First-principles data

DFT-r2SCAN run on amorphous InGaZnO₄ (a-InGaZnO₄), O atom (bonded to 1 In and 3 Zn; 3.95 Å from the defect) at interstitial H (charge -1; as a hydroxyl; nearest metals Zn at 2.5 Å, Ga at 2.6 Å, Ga at 2.6 Å, Zn at 2.7 Å and In at 3.0 Å) (remark: not checked against measurements; a learned potential made the glass; it may ionize in a larger cell; metals trap two of the electrons, and in HSE06 such forms are almost never as stable as charge +1; includes a lasting rearrangement of the glass; without the cell's charged background, about 0.2 eV higher per unit of positive charge; with the core hole its sign may differ) finished: O 1s binding energy shift without final-state effects, relative to the O average in the defect-free film = -0.14 eV, initial-state O 1s core-level shift (CLS) from the same atom's binding energy in the pristine structure = -0.05 eV